First-principles data

* Ni2Zr4S (C2/m, no. 12): r2SCAN meta-GGA width of hyperbolic range 0.00 eV, mean interband ε2 from 800 to 2500 nm 38
* Zn2Cu4Y3 (Amm2, no. 38): r2SCAN meta-GGA width of hyperbolic range 0.00 eV, mean interband ε2 from 800 to 2500 nm 40
* Pt5NiSc6 (Cmmm, no. 65): r2SCAN meta-GGA width of hyperbolic range 0.00 eV, mean interband ε2 from 800 to 2500 nm 11
* PdRhLaAs2 (P4/nmm, no. 129): r2SCAN meta-GGA width of hyperbolic range 0.00 eV, mean interband ε2 from 800 to 2500 nm 26
* RhMn2V3 (P4/mmm, no. 123): r2SCAN meta-GGA width of hyperbolic range 0.00 eV, mean interband ε2 from 800 to 2500 nm 40
* Al4InAg3Ba2 (P-4m2, no. 115): r2SCAN meta-GGA width of hyperbolic range 0.00 eV, mean interband ε2 from 800 to 2500 nm 33
* Ba2Au3ZnSn4 (P-4m2): r2SCAN meta-GGA width of hyperbolic range 0.00 eV, mean interband ε2 from 800 to 2500 nm 23
* Zn4YBa (P6/mmm, no. 191): r2SCAN meta-GGA width of hyperbolic range 0.05 eV, mean interband ε2 from 800 to 2500 nm 31
* Hf4SiC2As (P-6m2, no. 187): r2SCAN meta-GGA width of hyperbolic range 0.00 eV, mean interband ε2 from 800 to 2500 nm 28
* NiY2S (Cmcm, no. 63): r2SCAN meta-GGA width of hyperbolic range 0.00 eV, mean interband ε2 from 800 to 2500 nm 30
* In3Rh2MgCa2 (Cm, no. 8): r2SCAN meta-GGA width of hyperbolic range 0.00 eV, mean interband ε2 from 800 to 2500 nm 36
* Sn3Sb2As (I4/mmm, no. 139): r²SCAN+rVV10 width of hyperbolic range 0.00 eV, mean interband ε2 from 800 to 2500 nm 52